Computed values

Compound; System; Theory; Remark; Result
O vacancy near the interface of monoclinic ZrO2 with its (001) face on amorphous SiO2; site bonded to 2 Zr atoms, 0.8 Å on the monoclinic ZrO2 side of interface 2; HSE06; "one site in one model; this method missed its lab check"; "effective correlation energy U (negative for negative-U behavior), charge state +1 0.60 eV; effective correlation energy U (negative for negative-U behavior), charge state 0 0.69 eV"
Si DB backed by three N atoms near the GaN(1-100)/Si3N4 interface; at a depth of 5.0 Å in amorphous Si3N4 from interface 2; r2SCAN; "one site in one model; the same calculation in HSE06 missed its lab check"; effective correlation energy U (negative for negative-U behavior), charge state 0 0.10 eV
V_In near the interface of Al2O3 with cation-terminated In0.5Ga0.5As(001); 6.4 Å into the In0.5Ga0.5As from interface 2, the lower cation-terminated (001) face of In0.5Ga0.5As against Al2O3, at a site bonded to 4 As; TASK; "one site in one model; the defect moves or rebonds away from this site; the same calculation in HSE06 missed its lab check"; "effective correlation energy U (negative for negative-U behavior), charge state +2 -1.00 eV; effective correlation energy U (negative for negative-U behavior), charge state +1 1.21 eV; effective correlation energy U (negative for negative-U behavior), charge state 0 -0.76 eV; effective correlation energy U (negative for negative-U behavior), charge state -1 0.42 eV"
W on Si's site near the interface of SiO2 on Si(001) (model 3); 1.4 Å into the amorphous SiO2 from interface 2, at a site bonded to 4 O; HSE06; "one site in one model; a lower electronic state wasn't relaxed; not converged with the cell's size; this method missed its lab check"; effective correlation energy U (negative for negative-U behavior), charge state +1 1.00 eV
germanium vacancy close to the Ge(001)/HfO2 interface; Ge side of interface 1 (upper Ge(001) face adjoining HfO2), depth 7.5 Å, site with 4 Ge neighbors; TASK; "one site in one model; not converged with the cell's size; the same calculation in HSE06 missed its lab check"; effective correlation energy U (negative for negative-U behavior), charge state -2 0.31 eV
Si dangling bond backed by C_2O in the interface region of SiO2 on the 3C-SiC(001) substrate; 0.8 Å into the 3C-SiC from interface 2; HSE06; "one site in one model; this method failed its lab check"; effective correlation energy U (negative for negative-U behavior), charge state 0 1.09 eV
As vacancy near the interface of In0.5Ga0.5As strained in-plane to the InP(001) lattice; z = 6.6 Å into In0.5Ga0.5As, with z = 0 at interface 1, site surrounded by 2 Ga and 2 In nearest neighbours; HISS; "one site in one model; the same calculation in HSE06 missed its lab check"; "effective correlation energy U (negative for negative-U behavior), charge state +2 -0.57 eV; effective correlation energy U (negative for negative-U behavior), charge state +1 1.36 eV"
O_i point defect near the interface of a-Al2O3 on a-InGa3Zn2O8; within amorphous InGa3Zn2O8, 6.9 Å off interface 2, attached to 2 O in charge state q = +2, to 1 Ga and 2 In in charge state q = -2; HSE06; "one site in one model; includes a wider rearrangement of the stack; the defect moves or rebonds away from this site; not converged with the cell's size; its depth differs with its charge; this method missed its lab check"; "effective correlation energy U (negative for negative-U behavior), charge state 0 0.41 eV; effective correlation energy U (negative for negative-U behavior), charge state -1 -0.64 eV"
As on Si's site near the interface of SiO2 on Si0.75Ge0.25(001) strained to Si; 1.2 Å into the amorphous SiO2 from interface 1, at a site bonded to 4 O; HISS; "one site in one model; includes a wider rearrangement of the stack; the defect moves or rebonds away from this site; the same calculation in HSE06 missed its lab check"; effective correlation energy U (negative for negative-U behavior), charge state 0 0.15 eV
a Ga vacancy near the interface of HfO2 on GaN(0001); 1.6 Å into the GaN from interface 2, the N face, (000-1), of GaN against HfO2, at a site bonded to 4 N; HISS; "one site in one model; includes a wider rearrangement of the stack; not converged with the cell's size; the same calculation in HSE06 missed its lab check"; "effective correlation energy U (negative for negative-U behavior), charge state +2 0.59 eV; effective correlation energy U (negative for negative-U behavior), charge state +1 0.42 eV; effective correlation energy U (negative for negative-U behavior), charge state 0 0.60 eV; effective correlation energy U (negative for negative-U behavior), charge state -1 1.22 eV; effective correlation energy U (negative for negative-U behavior), charge state -2 -2.03 eV"
interstitial H close to the interface of HfO2 on the Ga-terminated (001) surface of GaAs; 5.4 Å into the GaAs from interface 2, the lower cation-terminated (001) face of GaAs against HfO2, bonded to 1 As + 1 Ga at charge +1, bonded to 1 Ga at charge -1; HISS; "one site in one model; its depth differs with its charge; the same calculation in HSE06 missed its lab check"; effective correlation energy U (negative for negative-U behavior), charge state 0 -0.68 eV
O_i point defect near the interface of a-HfO2 on a-SiO2; amorphous HfO2 layer, 6.0 Å away from interface 1, bonded to 2 oxygen when the charge is +2 and to 3 hafnium when it is -2; HISS; "one site in one model; the same calculation in HSE06 missed its lab check"; effective correlation energy U (negative for negative-U behavior), charge state +1 0.11 eV
interstitial H near the interface of amorphous HfO2 on monolayer WS2; 5.6 Å into the amorphous HfO2 from interface 2, bonded to 1 O at charge +1, bonded to 3 Hf at charge -1; TASK; "one site in one model; the H stays a proton, with its electrons on the stack's own atoms; its depth differs with its charge; the same calculation in HSE06 missed its lab check"; effective correlation energy U (negative for negative-U behavior), charge state 0 -4.32 eV
near-interface V_Ga for SiO2 on polar-face Al0.25Ga0.75N; distance into Al0.25Ga0.75N from interface 1 of 5.8 Å, interface 1 being the metal-polar (0001) face of Al0.25Ga0.75N against SiO2, neighbours 4 N; r2SCAN; "one site in one model; the defect moves or rebonds away from this site; not converged with the cell's size; an unsure charge correction; the same calculation in HSE06 missed its lab check"; effective correlation energy U (negative for negative-U behavior), charge state +3 0.74 eV
near-interfacial Si_i defect in a SiO2/Si3N4 stack; 2.3 Å deep in a-Si3N4 from interface 1, 2 N bonded in charge state +2, 1 N + 3 Si bonded in charge state -2; r2SCAN; "one site in one model; includes a wider rearrangement of the stack; the defect moves or rebonds away from this site; not converged with the cell's size; the same calculation in HSE06 missed its lab check"; effective correlation energy U (negative for negative-U behavior), charge state -1 0.16 eV
O_i defect in amorphous In-Ga oxide, cation ratio In:Ga = 2:1; site hosting a peroxide anion at net defect charge 0, cation–O distances 1.92 Å (Ga) and 2.18 Å (In) for one atom, 2.15 and 2.26 Å (both In) for the other; r2SCAN; "a learned potential made the glass; not checked against measurements, and a related check on crystals missed; a single hole may be bound too weakly; one site in one model"; U_eff -0.56 eV
oxygen vacancy near the Al2SiO5/GaN(0001) interface; 1.1 Å from interface 2 into the amorphous Al2SiO5, N-polar (000-1) GaN/Al2SiO5 interface, site with 2 Al + 1 Si neighbours; HISS; "one site in one model; a lower structure may be missing; the same calculation in HSE06 missed its lab check"; effective correlation energy U (negative for negative-U behavior), charge state +1 -1.31 eV
S on Si's site near the interface of pseudomorphic Si0.75Ge0.25 on Si(001); 2.1 Å into the Si from interface 1, at a site bonded to 4 Si; TASK; "one site in one model; the same calculation in HSE06 missed its lab check"; effective correlation energy U (negative for negative-U behavior), charge state +1 0.59 eV
Zn_Al near the a-Al2O3/a-InGaZnO4 interface; within a-Al2O3, 2.0 Å beyond interface 2, first shell of 4 O; TASK; "one site in one model; involves a charge at which the stack's own anions bond to each other; not converged with the cell's size; the same calculation in HSE06 missed its lab check"; effective correlation energy U (negative for negative-U behavior), charge state 0 0.57 eV
H_i point defect near the interface of a-ZrO2 on a-Al2O3; amorphous Al2O3 layer, 0.3 Å away from interface 2, bonded to 1 oxygen when the charge is +1 and to 2 zirconium when it is -1; TASK; "one site in one model; the H stays a proton, with its electrons on the stack's own atoms; its depth differs with its charge; the same calculation in HSE06 missed its lab check"; effective correlation energy U (negative for negative-U behavior), charge state 0 -2.82 eV
Ga on Hf's site near the interface of amorphous HfO2 on amorphous In3GaZn2O8; 0.1 Å into the amorphous In3GaZn2O8 from interface 1, at a site bonded to 6 O; TASK; "one site in one model; involves a charge at which the stack's own anions bond to each other; the same calculation in HSE06 missed its lab check"; effective correlation energy U (negative for negative-U behavior), charge state 0 -0.51 eV
substitutional N on the O site near the interface of Al2O3 on Al0.25Ga0.75N(0001); 1.7 Å into amorphous Al2O3 from interface 2 (N face, (000-1), of Al0.25Ga0.75N), site bonded to 3 Al; TASK; "one site in one model; the defect moves or rebonds away from this site; the same calculation in HSE06 missed its lab check"; effective correlation energy U (negative for negative-U behavior), charge state 0 1.07 eV
O vacancy in the vicinity of the a-SiO2/a-La2O3 interface; within a-La2O3, 6.1 Å beyond interface 1, first shell of 4 La; HSE06; "one site in one model; includes a wider rearrangement of the stack; not converged with the cell's size; this method missed its lab check"; effective correlation energy U (negative for negative-U behavior), charge state 0 0.00 eV
O_i point defect near the interface of a-Al2O3 on a-InGaZn4O7; distance to interface 1 = 4.4 Å, in a-Al2O3, CN(Al) = 3 at q = +2, CN(Al) = 4 at q = -2; HSE06; "one site in one model; the defect moves or rebonds away from this site; this method missed its lab check"; effective correlation energy U (negative for negative-U behavior), charge state -1 -1.49 eV